Computed values

crystal; system; theory; remark; result
the reaction Al(C2H5)F* → Al(C2H5)* + F* on Al-terminated Ni2Al3(10-11); -; r2SCAN+rVV10//rev-vdW-DF2; this method puts whole depositions too far uphill; reaction energy (each species adsorbed separately) -0.26 eV
N2H4* dissociation to 2 NH2* on the Ru(0001) surface covered with 5.9 C2H5 per nm²; simulation cell of 1.02 nm² in the surface plane; optB88-vdW//rev-vdW-DF2; not checked against measurements; reaction energy (each species adsorbed separately) -1.66 eV
the reaction Hf(NH)F* → HfNF* + H* on Hf/N-terminated HfN(100); -; rev-vdW-DF2; this method puts whole depositions too far uphill; reaction energy (each species adsorbed separately) 0.46 eV
decomposition of adsorbed CH3CH to adsorbed CH3 and adsorbed CH on the Ir(100) surface; -; rev-vdW-DF2; not checked against measurements; reaction energy (each species adsorbed separately) -0.52 eV
reaction Rh(MeCp)(chd)* + O* → Rh(chd)* + cyclo[C(CH3)(O)CHCHCHCH]* on Rh(100); chd: 1,3-cyclohexadiene; RPBE//rev-vdW-DF2; "this method puts whole depositions too far uphill; an adsorbed state has a lower form, perhaps behind a barrier"; reaction energy (each species adsorbed separately) -1.35 eV
densified amorphous SiO2; reaction Si-O + H2 → Si-H + H-O of one molecule with one Si-O bond, mean over 3 typical bonds; PBE0-D3(BJ) on r2SCAN+rVV10 geometries; "the same calculation in r2SCAN+rVV10 missed its lab check on reaction energies; the glass is a bond-switching model"; reaction energy (from the free gas and the empty glass, negative if favourable) 1.78 eV
reaction Al(Me-amd)* → Al* + Me-amd* on Cu(111); Me-amd: N,N'-dimethylacetamidinate; RPBE//rev-vdW-DF2; this method puts whole depositions too far uphill; reaction energy (each species adsorbed separately) 2.16 eV
surface reaction SiHCl2_ads → SiCl2_ads + H_ads on tetragonal MoSi2(110) terminated by both Mo and Si atoms; -; optB88-vdW//rev-vdW-DF2; not checked against measurements; reaction energy (each species adsorbed separately) 0.12 eV
amorphous phase of ZrSiO4; reaction Zr-O + NH3 → Zr-NH2 + H-O of one molecule with one Zr-O bond, local geometry of one site picked for low-energy transition and final states: 1.93 Å bond from the attacked Zr (7 O ligands) to the leaving O (bound to 2 Zr, 116° apart); PBE0-D3(BJ) on r2SCAN+rVV10 geometries; "the same calculation in r2SCAN+rVV10 missed its lab check on reaction energies; a learned potential made the glass; other bonds change too; the search is unsure in glasses with a metal; the attacked bond doesn't fully break"; reaction energy (from the free gas and the empty glass, negative if favourable) -0.93 eV
reaction (Cp)* → CHCHCHCHCH* on Al-terminated NiAl(100); -; optB88-vdW//rev-vdW-DF2; not checked against measurements; reaction energy (each species adsorbed separately) 0.05 eV
bare Pt(111) surface; "reaction Me* + H* → CH4 (ligand's removal by adsorbed hydrogen; following CH4 → Me* + H*), 1.07 nm² slab cell"; rev-vdW-DF2//r2SCAN+rVV10; "not checked against measurements; its electronic state is in doubt"; "reaction energy (to the separated products) 0.23 eV; reaction energy (to the adsorbed products, before desorption) 0.08 eV; desorption energy of the gaseous product 0.14 eV"
(NH2 + H)/Si(100)-(2×1) (one pair on each dimer, every NH2 on the same side of the row); etch step (*Si)2(*SiH)Si(NH2) + HCl(g) → (*Si)2SiCl(NH2) + *SiH2 (HCl breaking the Si-Si dimer bond), periodic slab with a lateral area of 1.18 nm²; rev-vdW-DF2//r2SCAN+rVV10; not checked against measurements; reaction energy (from the separated reactants to the product) -1.02 eV